Computed values

Calculations on Al on the N site (Al_N) in AlN (aluminum nitride) (overall spin moment 2 μB when the defect charge is 0, 1 μB when it is -1) with r2SCAN + one-dimensional multiphonon theory with HSE06 coupling (remark: from an extrapolated curve; depends on where the coupling is taken; such values missed their lab check badly, and real capture can be far faster) yield a direct non-radiative multiphonon capture cross-section for electrons at 300 K, defect initially in charge state 0 of 1e-18 cm².
With r2SCAN + one-dimensional multiphonon theory with HSE06 coupling, we obtain for Au on Si's site next to Bi on Si's site in diamond cubic Si (space group Fd-3m) (net spin 3 μB at charge +1 and 2 μB at charge 0, in a metastable form at charge 0) (remark: the spin is unsure; a lower electronic state was found; such values missed their lab check badly, and real capture can be far faster) a hole capture cross-section σ_p at 300 K via direct multiphonon emission, defect charge q = 0 before capture of 1.1e-14 cm².